Simulation summary

AM05 run on moganite (SiO2) (C2/c), (001) surface, 3.4 Å film finished: ionization potential = 8.42 eV; vs measured: SiO2 (amorphous): ionisation energy 9.4 eV
GGA-PBE run on ordered Ge0.5Si0.5O2(110) surface (I41md), 6.5 Å film finished: ionization potential = 8.48 eV
HSEsol run on ordered CdSe0.5Te0.5(11-20) surface (P3m1), 9.1 Å film finished: ionization potential = 6.19 eV
r²SCAN run on ordered AlP0.2As0.8(11-20) surface (R3m), 8.0 Å film finished: ionization potential = 5.73 eV